First-principles data

Calculations on IrCl3 adsorbed on the Ir(111) surface precovered with 21.3 × 10^14 B atoms/cm² (simulation cell of 1.03 nm² in the surface plane) with rev-vdW-DF2 (remark: the surface itself rearranges; it may split as it lands; the search may have missed a lower arrangement of the layer) yield a shortest Ir–B bond length between adsorbate and surface of 2.00 Å, a shortest Ir_ads–Ir_surf distance of 2.82 Å, a shortest Cl–B bond length between adsorbate and surface of 1.88 Å and a longest Ir-Cl bond length in the adsorbate of 2.74 Å.